At the r²SCAN with hybrid band edges level, an a-PScO₄/GaN gate stack (remark: a learned potential made the glass) shows a ΔEv (barrier for holes from GaN into PScO₄) of 1.622 eV. At the r²SCAN with hybrid band edges level, amorphous LuTaO4 on GaN (remark: a learned potential made the glass) shows a ΔEv (barrier for holes from GaN into LuTaO₄) of 1.137 eV. According to r²SCAN with hybrid band edges, an a-Sr₀.₆Mg₀.₄O/4H-SiC gate stack (remark: a learned potential made the glass) has a ΔEv (barrier for holes from 4H-SiC into Sr0.6Mg0.4O) of 2.302 eV. At the r²SCAN+rVV10 with HSE06 band edges level, TaS₂/monolayer BiOI (remark: this method failed a lab check: a barrier's change between two contacts, against spectra) shows a hole barrier height of 0.851 eV. According to r²SCAN with hybrid band edges, amorphous Al0.7B0.3O1.5 on 4H-SiC (remark: a learned potential made the glass) has a ΔEv (barrier for holes from 4H-SiC into Al₀.₇B₀.₃O₁.₅) of 3.363 eV. At the r²SCAN with hybrid band edges level, an a-Sr₀.₇Mg₀.₃O/GaN gate stack (remark: a learned potential made the glass) shows a ΔEv (barrier for holes from GaN into Sr0.7Mg0.3O) of 0.287 eV. According to r²SCAN with HSE06 band edges, a Pd₃Zn/a-SiO₂ gate stack (remark: a learned potential made the glass; doubtful) has a hole barrier height of 4.443 eV. According to r²SCAN with dielectric-dependent hybrid r²SCAN band edges, an a-Si₃N₄/4H-SiC(0001) gate stack (remark: this method missed its lab check) has a ΔEv (barrier for holes from 4H-SiC into Si₃N₄) of 0.56 eV and an IPE threshold of 4.25 eV. Measurements on the interface of SiC with Si3N4 find a valence band offset of 0.6 eV (SiC's edge is the higher, film, 6H-SiC (0001) with graphene interlayer, XPS). At the r²SCAN with hybrid band edges level, an a-Si₀.₉Pr₀.₁O₁.₉₅/GaN gate stack (remark: a learned potential made the glass; 4f levels left out) shows a ΔEv (barrier for holes from GaN into Si₀.₉Pr₀.₁O₁.₉₅) of 2.134 eV. According to r²SCAN with HSE06 band edges, a NiSb/a-Al₂O₃ gate stack (remark: a learned potential made the glass; doubtful) has a hole barrier height of 3.649 eV. According to r²SCAN with HSE06 band edges, a crystalline IrZn/a-ZrO₂ gate stack, with 4.5 O/nm² at the interface (remark: a learned potential made the glass; doubtful) has a hole barrier height of 2.822 eV. At the r²SCAN with HSE06 band edges level, a largely disordered AgPb/a-ZrO₂ gate stack, with 7 O/nm² at the interface (remark: a learned potential made the glass; doubtful) shows a hole barrier height of 2.873 eV. According to r²SCAN with HSE06 band edges, a crystalline Re/a-HfO₂ gate stack, with 4.5 O/nm² at the interface (remark: a learned potential made the glass; doubtful) has a hole barrier height of 3.474 eV. According to r²SCAN with HSE06 band edges, a Be₃W/a-HfO₂ gate stack (remark: a learned potential made the glass; doubtful) has a hole barrier height of 4.201 eV. According to r²SCAN+rVV10 with HSE06 band edges, P6/mmm YCu5(0001) on R-3m Bi2Se3(0001) (remark: this method failed a lab check: a barrier's change between two metals on one substrate) has a hole barrier height of 1.01 eV. At the r²SCAN with HSE06 band edges level, TaZr on amorphous Al2O3 (remark: a learned potential made the glass; doubtful) shows a hole barrier height of 4.672 eV. At the r²SCAN with HSE06 band edges level, a TaTi/a-ZrO₂ gate stack (remark: a learned potential made the glass; doubtful) shows a hole barrier height of 4.079 eV. At the r²SCAN with hybrid band edges level, an a-Ti₀.₉Ba₀.₁O₁.₆₃N₀.₁₈/4H-SiC gate stack (remark: a learned potential made the glass) shows a ΔEv (barrier for holes from 4H-SiC into Ti₀.₉Ba₀.₁O₁.₆₃N₀.₁₈) of 1.524 eV. At the r²SCAN with HSE06 band edges level, a largely disordered TcY/a-ZrO₂ gate stack, with 2 O/nm² at the interface (remark: a learned potential made the glass; doubtful) shows a hole barrier height of 4.353 eV. According to r²SCAN with HSE06 band edges, a largely disordered BaLu/a-Al₂O₃ gate stack, with 7 O/nm² at the interface (remark: a learned potential made the glass; doubtful) has a hole barrier height of 5.292 eV. At the r²SCAN with hybrid band edges level, an a-Zn₀.₉Y₀.₁O₁.₀₅/4H-SiC gate stack (remark: a learned potential made the glass) shows a ΔEv (barrier for holes from 4H-SiC into Zn₀.₉Y₀.₁O₁.₀₅) of 1.811 eV. At the r²SCAN with hybrid band edges level, an a-Zr₀.₈Ti₀.₂O₁.₄₅N₀.₃₆/4H-SiC gate stack (remark: a learned potential made the glass) shows a ΔEv (barrier for holes from 4H-SiC into Zr₀.₈Ti₀.₂O₁.₄₅N₀.₃₆) of 1.263 eV. At the r²SCAN+rVV10 with HSE06 band edges level, cubic Bi₄Si₃O₁₂(100) with a tetragonal HfSiS(001) overlayer (remark: this method failed a lab check: a barrier's change between two metals on one substrate) shows a hole barrier height of 2.84 eV. At the r²SCAN with HSE06 band edges level, a crystalline Os₃Ti/a-HfO₂ gate stack, with 4.5 O/nm² at the interface (remark: a learned potential made the glass; doubtful) shows a hole barrier height of 3.427 eV.